one-shot HSE06 on r2SCAN+rVV10 orbitals and geometries gives a free-standing (001) film of 6 cation layers cut from monoclinic (P21/c) HfO2 (2×1 cell, bare, doped with 1 Nb for Hf and 1 N for O per 53 Å² cell, dopants in the outermost cation layer) (remark: not checked against measurements; the k-mesh can miss a band edge) an ionization potential (IP) at the face nearest the dopants of 7.95 eV, an ionization potential on the side away from the dopants of 7.95 eV, an electron affinity E_ea of the film face nearer the dopant atoms of 3.13 eV, an electron affinity (E_vac − E_C), far face of 3.13 eV and a calculated bandgap energy (counting any surface states) of 4.82 eV.

HSE06 gives an O vacancy with added 2 H near the interface of amorphous HfO2 on amorphous SiO2 (5.5 Å into the amorphous SiO2 from interface 1) (remark: one site in one model; the passivant doesn't stay bonded at the defect; its depth differs with its charge) a net spin moment of the cell at charge +2 of 0.00 μ_B.

harmonic transition-state theory on optB88-vdW//rev-vdW-DF2 predicts that the reaction CoCl2* + SiH3* → CoCl* + SiH3Cl* on Co/Si-terminated CoSi2(110) (remark: the same calculation in rev-vdW-DF2 missed its lab check on barriers; further bonds break past the saddle) has a log₁₀(k_1/s⁻¹), forward step, per site with θ = 1 for each adsorbed reactant, T = 200 °C of 2.2, a log₁₀(k_1/s⁻¹), forward step, per site with θ = 1 for each adsorbed reactant, T = 300 °C of 4.1, a log₁₀(k_1/s⁻¹), forward step, per site with θ = 1 for each adsorbed reactant, T = 400 °C of 5.5 and a 300 °C reverse rate constant per site at unit coverages, log10(k/s⁻¹) of 3.4.

ωB97X-D3(BJ) gives the gas-phase abstraction Cu(P(CH3)3)(acac) + OH → Cu(CH3C(O)CHC(CH2)O)(P(CH3)3) + H2O (acac: acetylacetonate) an entropy change of the reaction at 298 K and 1 bar of 7.4 J/(mol K) and a ΔZPE of reaction of -1.7 kJ mol⁻¹.

r2SCAN gives a single interstitial K atom in a-Sc2O3 (charge state +1, E_F at midgap, averaged over the lowest-energy site of each cell) (remark: not checked against measurements; a learned potential made the glass) a solution energy referenced to bulk K of -0.72 eV and a solution energy relative to a free K atom of -1.57 eV.

r2SCAN gives Li interstitial at the perfect screw (0°) dislocation in cubic GaP (F-43m, no. 216) (Burgers vector 1/2⟨110⟩, line along ⟨110⟩, core structure: glide set, reconstructed with a double period, one defect per 15.4 Å of line) a Li nearest-neighbour distance at the dislocation core (q = -1) of 2.43 Å, a net atomic charge of Li at the dislocation core from Löwdin population analysis, charge state -1 of 0.76 e, a distance r from the core center, most stable site, charge state -1 of 1.2 Å and an excess Voronoi volume of its most stable site in the clean dislocation core, for charge state -1 of 4.7 %.

HSE06 predicts that a V_O–H pair near the SiO2/GaN(1-100) heterointerface (a-SiO2 side of interface 1, d = 0.7 Å) (remark: one site in one model; not checked against measurements) has a H passivation (binding) energy vs. interstitial H at 4.6 Å depth in amorphous SiO2, E_F − E_V = E_g/2 in GaN, positive if bound of 0.24 eV and a H dissociation energy to an interstitial site 4.6 Å into a-SiO2, E_F at the GaN CBM (positive if bound) of 0.24 eV.

r2SCAN gives an O atom (bonded to 3 In; 3.73 Å from the defect) at an O vacancy holding one H (charge -1; as H on metal; the missing O was bonded to 3 In and 1 Zn; nearest metals In at 2.0 Å, In at 2.0 Å, Zn at 2.3 Å, In at 2.5 Å and In at 3.7 Å) in amorphous In-Ga-Zn oxide (In:Ga:Zn = 5:1:3) (remark: not checked against measurements; a learned potential made the glass; it may ionize in a larger cell; metals trap two of the electrons, and in HSE06 such forms are almost never as stable as charge +1; without the cell's charged background, about 0.2 eV higher per unit of positive charge; with the core hole its sign may differ) an O 1s binding energy shift in the initial-state approximation, relative to the O mean in the pristine film of -0.14 eV and an initial-state ΔBE(O 1s) vs. the same atom without the defect of 0.02 eV.